Simulation summary

crystal; case; theory; remark; result
free-standing (001) slab of antipolar orthorhombic (Pbca) Hf₀.₅Zr₀.₅O₂ with 6 cation layers; indexed on a 10.0 × 5.2 × 5.1 Å cell, Hf and Zr in alternate planes, bare, doped with 2 Y for Hf and 1 O vacancy per 53 Å² cell, dopants in the middle layers; one-shot HSE06 on r2SCAN+rVV10 orbitals and geometries; "not checked against measurements; includes a rearrangement of a face"; ΔE_sol (host + bixbyite Y₂O₃ → doped host + monoclinic HfO₂) 0.230 eV per Y
freestanding (1̄11)-oriented monoclinic ZrO₂ (P21/c) thin film with a thickness of 6 cation layers; bare, doped with 2 Y for Zr and 1 O vacancy per 44 Å² cell, dopants in the second cation layer; one-shot HSE06 on r2SCAN+rVV10 orbitals and geometries; "not checked against measurements; includes a move of the O vacancy to the surface"; ΔE_sol (host + bixbyite Y₂O₃ → doped host + monoclinic ZrO₂) 0.182 eV per Y
free-standing slab model of the anatase (I41/amd) TiO₂ (101) surface containing 6 cation layers; 2×1 cell, bare, doped with 1 Y for Ti and 1 interstitial H per 39 Å² cell, dopants in the second cation layer; r2SCAN+rVV10; not checked against measurements; "solution energy (taking up bixbyite Y2O3 and H2O and giving off rutile TiO2) 0.482 eV per Y; doping-induced change in the vacuum level difference (dopant-side surface minus opposite surface) -0.23 eV"